a collision-limit estimate on CCSD(T)//PBE0-D3(BJ) predicts that the gas-phase reaction NbCl4(OtBu) → NbCl4 + OtBu (remark: not checked against measurements) has an upper-limit estimate of log10(k∞ / s⁻¹) at T = 200 °C of -18.8, an upper-limit estimate of log10(k∞ / s⁻¹) at T = 300 °C of -12.1 and an upper-limit estimate of log10(k∞ / s⁻¹) at T = 400 °C of -7.4.
a collision-limit estimate on CCSD(T)//PBE0-D3(BJ) gives the gas-phase reaction Si(OMe)4 → Si(OMe)3 + OMe (remark: not checked against measurements) an upper-limit estimate of log10(k∞ / s⁻¹) at T = 200 °C of -38.3, an upper-limit estimate of log10(k∞ / s⁻¹) at T = 300 °C of -28.2 and an upper-limit estimate of log10(k∞ / s⁻¹) at T = 400 °C of -21.1.
a collision-limit estimate on CCSD(T)//PBE0-D3(BJ) gives the gas-phase reaction PbI4 → PbI3 + I (remark: not checked against measurements) an upper-limit estimate of log10(k∞ / s⁻¹) at T = 200 °C of 1.3, an upper-limit estimate of log10(k∞ / s⁻¹) at T = 300 °C of 4.2 and an upper-limit estimate of log10(k∞ / s⁻¹) at T = 400 °C of 6.2.
a collision-limit estimate on ωB97M(2)//PBE0-D3(BJ) gives the gas-phase reaction HfCl2(NMe2)2 → HfCl(NMe2)2 + Cl (remark: not checked against measurements) an upper-limit estimate of log10(k∞ / s⁻¹) at T = 200 °C of -41.7, an upper-limit estimate of log10(k∞ / s⁻¹) at T = 300 °C of -31.5 and an upper-limit estimate of log10(k∞ / s⁻¹) at T = 400 °C of -24.3.
a collision-limit estimate on CCSD(T)//PBE0-D3(BJ) gives the gas-phase reaction SiH2(AsH3) → SiH2 + AsH3 (remark: not checked against measurements; a species has a lower, rearranged form) an upper-limit estimate of log10(k∞ / s⁻¹) at T = 200 °C of 8.8, an upper-limit estimate of log10(k∞ / s⁻¹) at T = 300 °C of 10.2 and an upper-limit estimate of log10(k∞ / s⁻¹) at T = 400 °C of 11.1.
a collision-limit estimate on CCSD(T)//PBE0-D3(BJ) gives the gas-phase reaction Sr(OiPr)2 → Sr(OiPr) + OiPr (remark: not checked against measurements) an upper-limit estimate of log10(k∞ / s⁻¹) at T = 200 °C of -25.1, an upper-limit estimate of log10(k∞ / s⁻¹) at T = 300 °C of -17.4 and an upper-limit estimate of log10(k∞ / s⁻¹) at T = 400 °C of -12.1.
a collision-limit estimate on ωB97M(2)//PBE0-D3(BJ) gives the gas-phase reaction Ru(C4H6)(CO)3 → Ru(C4H6)(CO)2 + CO (C4H6: butadiene) (remark: not checked against measurements) an upper-limit estimate of log10(k∞ / s⁻¹) at T = 200 °C of -0.8, an upper-limit estimate of log10(k∞ / s⁻¹) at T = 300 °C of 2.5 and an upper-limit estimate of log10(k∞ / s⁻¹) at T = 400 °C of 4.9.
a collision-limit estimate on PBE0-D3(BJ) predicts that the gas-phase reaction GeCl3(OPh) → GeCl3 + OPh (remark: not checked against measurements) has an upper-limit estimate of log10(k∞ / s⁻¹) at T = 200 °C of -9.3, an upper-limit estimate of log10(k∞ / s⁻¹) at T = 300 °C of -4.2 and an upper-limit estimate of log10(k∞ / s⁻¹) at T = 400 °C of -0.6.